DFT results

According to LDA, Sr2Pb2O3S [Fmm2] (-1.6% (001) biaxial strain) has a theoretical minimum vertical band gap of 0.873 eV.
At the LDA level, Fe2Mn2PdNi [Cm] (at the lattice parameters of Fe2Pt2PdNi) (remark: doubtful) shows a ⟨d_NN⟩ of 2.523 Å.
According to PBE+D3(BJ), Nb2Mo2SSe7 [P3m1] (uniaxial [1-100] strain of -0.8%) has a density of states within about 0.4 eV of the Fermi energy of 0.387 states/eV per atom, a strain energy of 0.681 meV atom⁻¹ and a σ (uniaxial, tension positive) of -1.236 GPa.
At the r²SCAN level, TaWMo2N4 [P3m1] (uniaxial [0001] strain of +1%) shows a density of states within about 0.4 eV of the Fermi energy of 0.400 states/eV per atom.
According to PET-OMat-S (machine-learned potential), cubic Sr2NiMoO6 (shear strain of +3% between the [001] and [110] directions) has a strain energy of -3.942 meV atom⁻¹ and a shear stress component of 2.256 GPa.
At the GGA-PBEsol level, AgInSTe [I212121] (uniaxial [010] strain of -1.5%) shows a strain energy of 0.487 meV atom⁻¹ and a σ (uniaxial, tension positive) of -0.360 GPa.
At the HSE level, a sheet of GeSb2S4 shows a theoretical band-gap energy of 0.56 eV.
According to HSE06@PBE, LiAgP2S6 [C2] (-0.5% biaxial strain in the (010) plane) has a theoretical band-gap energy of 2.33 eV.